Simulation summary

1. ditantalum nitride in P-31m, no. 162, Ag impurity, chemical-potential range limited by precipitation of the pure elements or by vacancies forming spontaneously, without other compounds as competing phases: RPBE on r2SCAN geometries (remark: not checked against measurements) equilibrium Ea for interstitial diffusion from the ground-state site, Ta-rich 5.74 eV, equilibrium Ea for interstitial diffusion from the ground-state site, N-rich 6.92 eV
2. molybdenum mononitride in Pnma, no. 62, W impurity, chemical-potential range limited by precipitation of the pure elements or by vacancies forming spontaneously, without other compounds as competing phases: r2SCAN (remark: not checked against measurements; the perfect host can distort, which makes this less sure; this route is in doubt) equilibrium Ea for interstitial diffusion from the ground-state site, Mo-rich 10.85 eV, equilibrium Ea for interstitial diffusion from the ground-state site, N-rich 11.88 eV
3. hafnium carbide in Fm-3m, no. 225, Cu impurity, chemical-potential range limited by precipitation of the pure elements or by vacancies forming spontaneously, without other compounds as competing phases: RPBE on r2SCAN geometries (remark: not checked against measurements) equilibrium Ea for interstitial diffusion from the ground-state site, Hf-rich 4.70 eV, equilibrium Ea for interstitial diffusion from the ground-state site, C-rich 3.58 eV
4. molybdenum disilicide in I4/mmm, no. 139, Na impurity, chemical-potential range limited by precipitation of the pure elements or by vacancies forming spontaneously, without other compounds as competing phases: RPBE on r2SCAN geometries (remark: not checked against measurements; may not be converged with the cell's size; this route is in doubt) equilibrium Ea for interstitial diffusion from the ground-state site, Mo-rich 6.63 eV, equilibrium Ea for interstitial diffusion from the ground-state site, Si-rich 5.98 eV
5. tungsten in Pm-3n, no. 223, Ru impurity: RPBE on r2SCAN geometries (remark: the same calculation in r2SCAN missed its lab check) equilibrium Ea for interstitial diffusion, from the ground-state site 7.08 eV
6. titanium carbide in Fm-3m, no. 225, Zn impurity, chemical-potential range limited by precipitation of the pure elements or by vacancies forming spontaneously, without other compounds as competing phases: PBEsol on r2SCAN geometries (remark: not checked against measurements) equilibrium Ea for interstitial diffusion from the ground-state site, Ti-rich 5.98 eV, equilibrium Ea for interstitial diffusion from the ground-state site, C-rich 5.32 eV
7. dimolybdenum nitride in I41/amd, no. 141, Ti impurity, chemical-potential range limited by precipitation of the pure elements or by vacancies forming spontaneously, without other compounds as competing phases: r2SCAN (remark: not checked against measurements; the host's order may not be its lowest; the perfect host can distort, which makes this less sure; a lower, rearranged form of the interstitial may be missing; this route is in doubt) equilibrium Ea for interstitial diffusion from the ground-state site, Mo-rich 7.72 eV, equilibrium Ea for interstitial diffusion from the ground-state site, N-rich 7.74 eV
8. niobium nitride in P-6m2, no. 187, W impurity, chemical-potential range limited by precipitation of the pure elements or by vacancies forming spontaneously, without other compounds as competing phases: optB86b-vdW on r2SCAN geometries (remark: not checked against measurements; this route is in doubt) equilibrium Ea for interstitial diffusion from the ground-state site, Nb-rich 12.95 eV, equilibrium Ea for interstitial diffusion from the ground-state site, N-rich 15.63 eV
9. nickel monosilicide in Pnma, no. 62, Mg impurity, chemical-potential range limited by precipitation of the pure elements or by vacancies forming spontaneously, without other compounds as competing phases: RPBE on r2SCAN geometries (remark: not checked against measurements) equilibrium Ea for interstitial diffusion from the ground-state site, Ni-rich 4.79 eV, equilibrium Ea for interstitial diffusion from the ground-state site, Si-rich 3.86 eV
10. hafnium nitride in Fm-3m, no. 225, Au impurity, chemical-potential range limited by precipitation of the pure elements or by vacancies forming spontaneously, without other compounds as competing phases: optB86b-vdW on r2SCAN geometries (remark: not checked against measurements) equilibrium Ea for interstitial diffusion from the ground-state site, Hf-rich 8.58 eV, equilibrium Ea for interstitial diffusion from the ground-state site, N-rich 8.99 eV
11. pentatitanium trisilicide in P63/mcm, no. 193, Al impurity, chemical-potential range limited by precipitation of the pure elements or by vacancies forming spontaneously, without other compounds as competing phases: optB86b-vdW on r2SCAN geometries (remark: not checked against measurements) equilibrium Ea for interstitial diffusion from the ground-state site, Ti-rich 3.52 eV, equilibrium Ea for interstitial diffusion from the ground-state site, Si-rich 2.88 eV
12. tantalum nitride in P-6m2, no. 187, Cu impurity, chemical-potential range limited by precipitation of the pure elements or by vacancies forming spontaneously, without other compounds as competing phases: r2SCAN (remark: not checked against measurements; this route is in doubt) equilibrium Ea for interstitial diffusion from the ground-state site, Ta-rich 7.70 eV, equilibrium Ea for interstitial diffusion from the ground-state site, N-rich 10.35 eV
13. Zr in P63/mmc, dissolved Ni: optB86b-vdW on r2SCAN geometries (remark: the same calculation in r2SCAN missed its lab check) equilibrium Ea for interstitial diffusion, from the ground-state site 0.49 eV
14. Ti2N in P42/mnm, dissolved Mo, rich limits set by the pure elements or spontaneous vacancies, ignoring other compounds: PBEsol on r2SCAN geometries (remark: not checked against measurements; a lower, disordered structure isn't counted; this route is in doubt) equilibrium Ea for interstitial diffusion from the ground-state site, Ti-rich 4.99 eV, equilibrium Ea for interstitial diffusion from the ground-state site, N-rich 7.20 eV
15. titanium nitride in Fm-3m, no. 225, Si impurity, chemical-potential range limited by precipitation of the pure elements or by vacancies forming spontaneously, without other compounds as competing phases: optB86b-vdW on r2SCAN geometries (remark: not checked against measurements) equilibrium Ea for interstitial diffusion from the ground-state site, Ti-rich 7.54 eV, equilibrium Ea for interstitial diffusion from the ground-state site, N-rich 10.06 eV
16. tantalum in Im-3m, no. 229, Ru impurity: PBEsol on r2SCAN geometries (remark: the same calculation in r2SCAN missed its lab check; this route is in doubt) equilibrium Ea for interstitial diffusion, from the ground-state site 4.74 eV